First-principles data

Q: What does r²SCAN give for the Au2SnSb2 (11-20) surface (space group R-3m) (t_film = 8.2 Å)?
A: The calculated band gap is 0.00 eV.

Q: What does r²SCAN give for the MoPd4 (10-11) surface (space group R-3m) (t_film = 4.7 Å) (remark: doubtful)?
A: The density of states within about 0.2 eV of the Fermi level is 1.193 states/eV per atom.

Q: What does HSE06+D3 give for a sheet of BiSBr (space group P21/m) (2 layers)?
A: The mean distance to the nearest neighbour is 2.760 Å, the height between the outermost atoms is 9.852 Å and the mean spacing of the layers is 6.373 Å.

Task: estimate the LDA result for the (100) surface of Zr2TiO6 (space group P42/mnm) (7.1 Å film).
Answer: ionization energy 7.83 eV

Q: What does LAK give for Al2CO (space group I-42d)?
A: The calculated band gap is 2.62 eV.

Task: estimate the HISS result for a two-dimensional (2D) nanosheet of InSbTe3 (space group Pnma) (1-layer slab).
Answer: calculated band gap 1.38 eV

Q: What does r²SCAN give for Np2Ni2In (space group P4/mbm) (remark: not the ground state)?
A: The density of states within about 0.2 eV of the Fermi level is 1.044 states/eV per atom, the spin polarisation near the Fermi level is 44.23 % and the largest spin moment on one atom is 3.666 μB.

Q: What does PET-OMAD-S (machine-learned potential) give for a neutral Bi vacancy in CaAuBi (space group R-3m) (24-atom cell, from the pure elements)?
A: The formation energy is 1.68 eV.

Q: What does r²SCAN+D3(BJ)-ATM give for a two-dimensional (2D) nanosheet of Ga4SeS3 (space group C2/m) (1-layer slab)?
A: The hole mass (harmonic mean over directions) is 3.267 m_e.

Q: What does r²SCAN+SOC give for the CaBe2Ge2-type SrPd2Sb2 (100) surface (t_film = 6.9 Å)?
A: The density of states within about 0.2 eV of the Fermi level is 0.647 states/eV per atom.

Q: What does PBEsol give for Zn3SSeTe (space group Imm2)?
A: The volume is 22.9 Å³/atom.

Task: estimate the HSE06 result for the Cd_{Ag} defect in SrCaAgBi (space group F-43m) (1/8 substitution).
Answer: largest spin moment on one atom 0.264 μB

Q: What does PBEsol give for the Se_{C} defect (site 2 of 2) in Lu4B3C4 (space group P2/m) (1/16 substitution)?
A: The density of states within about 0.4 eV of the Fermi level is 0.213 states/eV per atom.

Task: estimate the N12 result for the Bi_{Sb} defect (site 1 of 2) in Sr8Sb5Te (space group I-4) (1/10 substitution).
Answer: density of states within about 0.4 eV of the Fermi level 0.524 states/eV per atom

Q: What does SG4 give for the As_{Sn} defect in Cu2Sn (space group P4/nmm) (1/8 substitution)?
A: The density of states within about 0.4 eV of the Fermi level is 0.317 states/eV per atom.

Q: What does PBEsol give for Hg3Zn2Te5 (space group R3m)?
A: The volume is 31.8 Å³/atom.